Simulation summary

formula & symmetry & system & method & γ$_{avg}$ [J/m2] & isotropic part of the mean tensile surface stress [N/m] \\
\hline
Pd$_{3}$Zn$_{5}$(110) surface & Cmmm & top layer 2 Zn, then Pd and, on the other side, top layer Pd, then Zn & r2SCAN & 1.37 & 1.1 \\